DFT results

rev-vdW-DF2 on r²SCAN+rVV10 geometries gives the reaction Si-O + NH3 → Si-NH2 + H-O of one molecule with one Si-O bond in non-crystalline Al2SiO5 (at one 1.61 Å bond picked as typical, with the attacked Si bonded to 4 O, and the leaving O to 1 Si and 1 Al at an angle of 150° to the bond) (remark: the same calculation in r2SCAN+rVV10 missed its lab check on reaction energies; a learned potential made the glass; other bonds change too; the search is unsure in glasses with a metal; the attacked bond doesn't fully break) a reaction energy ΔE referenced to the isolated molecule and the bare glass, negative if favorable of 1.59 eV. r²SCAN-D4/SMD//B3LYP-D4 gives In–Sb bond oxidation in In(OH)2(H2O)-SbH2 (InSb cluster model) by aqueous H2O2 (3 further explicit waters, etchant at 1 mol/L, multistep oxidation) (remark: this method missed its lab check; the metal has fewer neighbors than in many solids, so may react far more easily than its film; the metal may hold too few waters; ωB97M-V's barriers on metals are below measured ones) a ΔG‡ at 25 °C (maximum rise in G from the reactants or any prior minimum) of 63.7 kJ/mol and a log10 of the Eyring rate constant per bond (s⁻¹) at 25 °C and 1 M etchant of 1.6. RPBE//rev-vdW-DF2 gives CHNH adsorbed on Al/Co-terminated CoAl(110) (remark: the same calculation in rev-vdW-DF2 missed its lab check) a formation energy relative to CH4(g), NH3(g) and H2(g) of 1.46 eV. LAK on r²SCAN geometries predicts that an O atom (bonded to 3 In and 1 Zn; 3.82 Å from the defect) at interstitial H (charge -1; as a hydroxyl; nearest metals Ga at 2.4 Å, Zn at 2.5 Å, Ga at 2.8 Å, Ga at 2.9 Å and In at 3.0 Å) in amorphous indium gallium zinc oxide with an atomic ratio of In:Ga:Zn = 4:2:3 (remark: such values missed their lab check; a learned potential made the glass; it may ionize in a larger cell; metals trap two of the electrons, and in HSE06 such forms are almost never as stable as charge +1; includes a lasting rearrangement of the glass) has a C_Q(¹⁷O) of -1.67 MHz. r²SCAN+rVV10 predicts that the etch step (*O)2SiF2 + CH2F2(g) → (*O)SiF3 + *OCH2F (CH2F2 breaking the Si-O back bond) on hydroxylated α-quartz SiO2(0001) (9.7 geminal silanols/nm²) (1.44 nm² cell) has an E_HOMO − E_vac of the slab before reaction of -8.17 eV, a vacuum-aligned LUMO level of the starting slab of -1.95 eV and a Δμ_⊥ per cell (initial surface → TS, outward positive) of 0.15 e Å. ωB97M-V//ωB97X-D3(BJ) predicts that gaseous SnMe2(NMe2) (name: (dimethylamido)dimethyltin) has a Sn 5p character of the excess-electron orbital in the relaxed anion of 52 %, a Sn 5s character of the excess-electron orbital in the relaxed anion of 23 %, a C 2p character of the excess-electron orbital in the relaxed anion of 14 %, a H 1s character of the excess-electron orbital in the relaxed anion of 5 % and an RMS radius of the excess-electron orbital in the relaxed anion of 2.0 angstrom. rev-vdW-DF2 predicts that Ti substituting for one Al atom at a depth of 2.2 Å in Al/Rh-terminated RhAl(110) (remark: this method missed its lab check on pure metals) has a substitution energy of Ti for Al relative to bulk Ti and bulk Al of 0.11 eV and a segregation energy relative to the equivalent site 4.3 Å below the surface (negative if this site is favored) of -0.22 eV. HSE06 (partly with r²SCAN force constants) + T-matrix and Boltzmann transport predicts that P on O's site in alpha-Al2O3 (R-3c) (neutral, 1 unpaired electron, 1e20 defects/cm³) (remark: the same calculation in r2SCAN missed its lab check; leaves out scattering by the defect's spin or reorientation) has a mean phonon-defect scattering rate τ⁻¹ at a frequency of 2 THz of 1.3 ns⁻¹, a mean phonon-defect scattering rate τ⁻¹ at a frequency of 3 THz of 8.4 ns⁻¹, a mean phonon-defect scattering rate τ⁻¹ at a frequency of 4 THz of 45 ns⁻¹, a mean phonon-defect scattering rate τ⁻¹ at a frequency of 6 THz of 240 ns⁻¹, a mean phonon-defect scattering rate τ⁻¹ at a frequency of 8 THz of 180 ns⁻¹ and a mean phonon-defect scattering rate τ⁻¹ at a frequency of 12 THz of 190 ns⁻¹.